1. WSSe (space group No. 187), -3% biaxial strain in (0001), no Poisson relaxation: GFN1-xTB (tight binding) effective mass of electrons 0.49 mₑ
2. Ba2YNbO6 (space group Fm-3m): PBEsol (remark: doubtful) effective mass of electrons 0.66 mₑ
3. TiCuRbN2 (space group No. 115), under uniaxial strain of -3% in the [100] direction: PBE effective mass of electrons 0.42 mₑ
4. WSnO5 (space group No. 31): PBE effective mass of electrons 0.75 mₑ
5. Zr2GeSiO8 (space group P3), +1.5% uniaxial strain along [11-20], other dimensions held: PBEsol effective mass of electrons 0.80 mₑ
6. HfZr2TiSe8 (space group Amm2): PBEsol (remark: doubtful: the gap is so narrow that the bands may be inverted) effective mass of electrons 1.52 mₑ
7. Mg5S3Se2 (space group No. 160): r2SCAN effective mass of electrons 0.25 mₑ
8. MgSiO3 (space group R3c), +2.4% biaxial strain in the (0001) plane: PBE effective mass of electrons 0.40 mₑ